1. Hf4CN (space group Cmmm), (100) surface, t_film = 3.8 Å: PBEsol work function 3.94 eV